Compound & Symmetry & Case & Method & Remark & Result \\
\hline
pristine rutile SnO2(110) after substitution of 2 Br for each of 0.8 O/nm² & - & periodic surface cell, 1.29 nm² in area & r2SCAN+rVV10 & from a provisional projection; sensitive to the slab's thickness & ⟨ICOHP⟩ of Br–Sn bonds, added Br bound to 2 Sn -3.42 eV; mean ICOBI per Br–Sn bond, added Br with 2 Sn neighbours 0.49 \\
amorphous indium-gallium oxide (1:1 In:Ga) & - & O atom (bonded to 2 In and 1 Ga; 3.67 Å from the defect) at interstitial H (charge -1; as a hydroxyl; nearest metals Ga at 2.6 Å, In at 2.7 Å, In at 2.9 Å, In at 2.9 Å and Ga at 2.9 Å) & r2SCAN & such values missed their lab check; a learned potential made the glass; metals trap two of the electrons, and in HSE06 such forms are almost never as stable as charge +1 & ¹⁷O quadrupolar coupling constant C_Q 5.31 MHz; electric field gradient asymmetry parameter 0.55 \\
amorphous indium-gallium oxide (1:5 In:Ga) & - & Ga atom (bonded to 4 O; 3.55 Å from the defect) at an O vacancy holding one H (charge -1; as H on metal; the missing O was bonded to 1 In and 2 Ga; nearest metals Ga at 1.7 Å, In at 1.9 Å, Ga at 2.1 Å, Ga at 3.1 Å and Ga at 3.6 Å) & r2SCAN & such values missed their lab check; a learned potential made the glass; metals trap two of the electrons, and in HSE06 such forms are almost never as stable as charge +1; the sign means little, as η is near 1 & ⁷¹Ga C_Q -16.4 MHz; electric field gradient asymmetry parameter 0.99 \\
amorphous mixed oxide of indium, gallium and zinc in the atomic proportions 2:1:3 & - & O atom (bonded to 1 In and 3 Zn; 2.80 Å from the defect) at interstitial H (charge -1; as H on metal; nearest metals Zn at 1.6 Å, In at 1.9 Å, Zn at 2.4 Å, Zn at 2.5 Å and Ga at 2.9 Å) & LAK on r2SCAN geometries & such values missed their lab check; a learned potential made the glass; usually not the lowest form at this charge & ¹⁷O quadrupolar coupling constant C_Q 2.19 MHz \\
m-hafnium oxide & - & nearest-neighbor Ta_Hf–Al_Hf pair, defect charge +1, electron spin 1/2, point symmetry ~C1 & r2SCAN on HSE06 geometries & a lower, rearranged state exists & summed spin population Σρ(Al) -0.01 electrons; summed spin population Σρ(Hf) -0.03 electrons; summed spin population Σρ(O) 1.04 electrons; summed spin population Σρ(Ta) 0.00 electrons \\
hexagonal La2O3 & P-3m1 & C on O's site, net spin 1 μB at charge +3 and 2 μB at charge +2, in a metastable form at charge +2 & HISS & one charge is never the lowest (negative U); a lower electronic state was found; the host also self-traps holes; such values missed their lab check & PL FWHM (0 K, hole capture, initial charge +2) 0.44 eV \\
clean GaAs(110) & - & surface Ga atom (bonded to H and 3 As; 0.1 Å below the adsorbate-free surface's top heavy atom) beside the adsorbed product of the step H2 → H* + H* (H2 dissociates at a bond to H), adsorbate coverage of 0.74 per nm² & HSE06 ΔSCF on r2SCAN+rVV10 geometries & its lab check passed, but had no case like this; the product may have lower forms & Ga 2p3/2 BE shift from the substrate signal -0.24 eV \\
reaction Ru(C2H5)Cp(CO)2* → Ru(CH3CH)Cp(CO)2* + H* on Ru(10-15) precovered with 1.8 (Cp) per nm² & - & slab area 1.69 × 10⁻¹⁴ cm² per cell & optB88-vdW//rev-vdW-DF2 & the same calculation in rev-vdW-DF2 missed its lab check on clean surfaces' barriers; the barrier may be far too high, as the path may not begin at the reactant's lowest pose; it binds differently on the clean surface & ΔE_TS relative to the clean surface (gas-phase reference for both) -0.04 eV \\